Calculated properties

formula  symmetry  case  theory  remark  result
splitting of surface-bound Mo(NH₃)F into surface-bound Mo(NH₂)F and one hydrogen adatom on the (001) face of beta-Mo₂N terminated by molybdenum and nitrogen  -  -  r2SCAN+rVV10//rev-vdW-DF2  this method puts whole depositions too far uphill  reaction energy with each species adsorbed separately -1.12 eV
SiH₃CH₃ on the (111) surface of copper  -  -  rev-vdW-DF2  -  nearest surface Cu distance from adsorbate Si 2.46 angstrom; nearest surface Cu distance from adsorbate H 1.63 angstrom; d_C–H of the adsorbed species 1.10 angstrom; d_C–Si of the adsorbed species 1.88 angstrom; largest Si-H bond length inside the adsorbate 1.65 angstrom
OH-terminated amorphous SiO₂ (4.1 OH nm⁻²)  -  O atom (in a molecule with no bond to the surface; bonded to H and C; accepting an H bond from O, donating an H bond to O) of intact adsorbed MeOH, coverage 0.69 per nm²  r2SCAN ΔSCF on r2SCAN+rVV10 geometries  not checked against measurements; one small patch, and a learned potential made the glass; the surface is metastable, as it has a lower form  O 1s core-level shift relative to O bonded to H and C in gas-phase methanol -0.33 eV; initial-state part of the O 1s shift (relative to O bonded to H and C in gaseous MeOH) 0.96 eV; final-state (screening) part of the O 1s shift (relative to O bonded to H and C in gaseous MeOH) -1.29 eV
N on O's site in amorphous In-Ga-Zn oxide (In:Ga:Zn = 3:2:1)  -  at an O site originally bonded to Ga at 2.00 Å, In at 2.15 Å, In at 2.17 Å, In at 2.23 Å  DD-PBE0  a learned potential made the glass; not checked against measurements, and a related check on crystals missed; one site in one model  O-vacancy filling reaction energy vs. ½N₂ (q_empty = 0, q_filled = -1, E_F at CBM, favorable below zero) 0.23 eV; O-vacancy filling reaction energy vs. ½N₂ (q_empty = +2, q_filled = -1, E_F at CBM, favorable below zero) 0.17 eV
GaAs  -  diffusion of interstitial lithium, path: the lowest for long-range travel, charge +1  r2SCAN meta-GGA  a rival form or path lies close; this method missed its lab check  ΔV_m (> 0 if the migration barrier rises under compression) 2.4 Å^3; rate of change of the diffusion barrier with equibiaxial tensile strain in the (001) plane -12 meV/%; (∂E_m/∂ε)_min over orientations, uniaxial stress along [110], tension positive -15 meV/%; (∂E_m/∂ε)_max over orientations, uniaxial stress along [110], tension positive 2 meV/%
Ru  P6₃/mmc  atomic fluorine adsorbed on the (0001) surface, unreconstructed, with the B step (close-packed, with a triangular microfacet), on the vicinal (01-19) surface with terraces 10.5 Å wide on average, between A and B steps in turn, one F per 8.1 Å of step, with F at the step, bonded to 1 Ru of the step's edge  DFT (PBEsol)  not checked against measurements; on a coarse k-mesh; may be a saddle  energy above the most favorable binding site at the step 0.23 eV
gas-phase reaction Hf(N(CH3)2)3Cp + SiH3OH → Hf(N(CH3)2)3(OSiH3) + CpH  -  second reactant: a molecular model of a lone silanol, in its smallest model; surface modeled: silica  transition-state theory with Eckart tunneling on PBE0-D3(BJ)//ωB97X-D3(BJ)  not checked against measurements  log10 of the high-pressure-limit rate constant (cm³ molecule⁻¹ s⁻¹) at 100 °C -20.7; log10 of the high-pressure-limit rate constant (cm³ molecule⁻¹ s⁻¹) at 200 °C -19.7; log10 of the high-pressure-limit rate constant (cm³ molecule⁻¹ s⁻¹) at 300 °C -18.9; log10 of the high-pressure-limit rate constant (cm³ molecule⁻¹ s⁻¹) at 400 °C -18.3
perovskite-phase CaHfO₃  -  (001) film at -3% biaxial strain, space group P21/m  r2SCAN+rVV10  not checked against measurements  strain energy relative to the unstrained cell 131.6 meV per formula unit; mean in-plane stress (positive for tension) -11.5 GPa
a-In-Zn-O (cation ratio In:Zn = 1:5)  -  O atom (bonded to 4 Zn; 3.05 Å from the defect) at interstitial H (charge -1; as H on metal; nearest metals Zn at 1.6 Å, Zn at 1.7 Å, Zn at 2.7 Å, Zn at 2.8 Å and In at 2.8 Å)  LAK on r2SCAN geometries  such values missed their lab check; a learned potential made the glass; usually not the lowest form at this charge  NQCC C_Q for ¹⁷O 2.20 MHz
pseudomorphic Pt on clean Ta-terminated θ-TaN(0001)  -  -  r2SCAN+rVV10  this method missed its lab check on wetting; the slab's magnetism may be an artefact  ΔE_f (ML 1) per atom vs. unstrained bulk metal, negative for wetting -1.49 eV; differential formation energy per atom of monolayer 2 (reference: unstrained bulk metal) 0.17 eV; differential formation energy per atom of monolayer 3 (reference: unstrained bulk metal) 0.30 eV; areal energy cost of depositing the first monolayer from the bulk metal (negative if favorable) -3.22 J m-2; adsorption energy per atom of the first monolayer, free-atom reference (positive = exothermic) 7.60 eV
a (110) superlattice of rutile TiO2 and SnO2  -  3 and 1 cation planes in turn, stress-free, space group P1, the ideal rutile cell's axes a ≤ b  DFT (PBEsol)  not checked against measurements; the rutile cell can't hold a distortion that may lower it  unit-cell dimension a 4.656 angstrom; cell parameter along the b axis 4.664 angstrom; c lattice parameter 3.012 angstrom; cell volume divided by the number of formula units 32.70 Å^3; largest departure of a unit-cell angle from 90° 0.9 °
bare (10-10) face of AlN  -  C atom (bonded to 3 H and N; C-N 1.50 Å; one of 4 alike) of intact adsorbed SiH(NMe2)3, coverage 1.08 per nm²  HSE06 ΔSCF on r2SCAN+rVV10 geometries  not checked against measurements; at best metastable, as a reacted form is lower  C 1s core-level shift relative to C bonded to 3 H and N in gas-phase SiH(NMe2)3 0.33 eV
HF attack on a NbO(OH)₂-ONbO(OH)₂ cluster representing Nb₂O₅ with Nb–O bond rupture in aqueous medium  -  3 further explicit waters, etchant at 1 mol/L, a path on which the metal first binds the new group  LC-ωPBE-D3(BJ)/SMD//B3LYP-D4  this method missed its lab check; a lower path may exist; the metal has fewer neighbors than in many solids, so may react far more easily than its film; the metal may hold too few waters; ωB97M-V's barriers on metals are below measured ones; forms with a further bridge, which can be much lower, were left out  ΔG‡ at 25 °C (maximum rise in G from the reactants or any prior on- or off-path minimum) 75.0 kJ mol⁻¹; decadic logarithm of the Eyring–Polanyi rate per bond in s⁻¹ at 25 °C with etchant at 1 mol dm⁻³ -0.3
bare Si(100), with buckled dimers (p(2×2))  -  surface Si atom (bonded to 3 Si, and to S of the adsorbate; 0.3 Å below the adsorbate-free surface's top heavy atom) beside reacted SOCl2 (split into OS (on Si) and 2 × Cl (on Si)), coverage 0.85 per nm²  r2SCAN ΔSCF on r2SCAN+rVV10 geometries  its lab check passed, but had no case like this; other products may be lower  binding energy E_b of the silicon 2p3/2 level with respect to the vacuum level of the surface without adsorbates (calibrated to one measured line) 104.65 eV; ΔBE(Si 2p3/2) vs. the substrate peak 0.40 eV; Si 2p3/2 XPS shift due to initial-state effects, measured from the substrate's own peak 0.31 eV; core-hole screening contribution to the Si 2p3/2 BE shift relative to the substrate signal 0.09 eV
rock-salt MgO supercell with 4 of its 16 Mg atoms replaced by Be  -  one quasi-random cell, (001) film at -2% biaxial strain, space group P1, pseudocubic axes a ≤ b  DFT (PBEsol)  the same calculation in r2SCAN+rVV10 missed its lab check; r2SCAN+rVV10 missed a lab check of how strain shifts anatase's soft mode  frequency of the soft mode polarized along a 390 1/cm; frequency of the soft mode polarized along b 390 1/cm; frequency of the soft mode polarized along c 246 1/cm; Δε_soft/ε_ion along a 0.13; Δε_soft/ε_ion along b 0.12; soft-mode fraction of the ionic dielectric constant along c 0.10
the reactant complex of the gas-phase ligand exchange SiH3N(CH3)2 + AlI3 → SiH3I + Al(N(CH3)2)I2  -  singlet  ωB97M-V//ωB97X-D3(BJ)  not checked against measurements  enthalpy at 298 K with respect to the infinitely separated reactants -147.0 kJ mol⁻¹